Calculated properties

With hybrid DFT (HSE06), we obtain for NaAgSeTe2 (C2/c) an E_form of -0.32 eV per atom. With DFT (r2SCAN), we obtain for AlVO4 (Fd-3m) an E_form of -2.70 eV per atom. Calculations on PdAl2Se4 (P-42m) with DFT (PBEsol) yield an E_form of -0.53 eV per atom. Calculations on Rb2PdF2Cl2 (Pmm2) with TM yield an E_form of -1.86 eV per atom.